Calculated properties

With r²SCAN+D3(BJ)-ATM+SOC, we obtain for WMo2B6 (space group R-3m) (remark: doubtful: the cell and its end members may not have kept one structure) an enthalpy of mixing ΔH_mix from the P6/mmm end members MoB2 and WB2 of -17.17 meV atom⁻¹.